Crystal	Space group	Case	Theory	Remark	Surface energy per unit area [J m-2]
Sr2CaAu2	P4/mbm, no. 127	(101) face, 11.8 Å slab	BLYP	doubtful: it includes the strain energy of another functional's geometry	0.71